At the PBEsol level, P substituting for Sc at the Σ5 (210)[001] symmetric tilt grain boundary in L12 Al3Sc (0.89 solute atoms per nm²) (remark: not checked against measurements) shows a segregation energy from the same sort of site in bulk Al₃Sc (negative if bound) at the most stable site of -1.34 eV.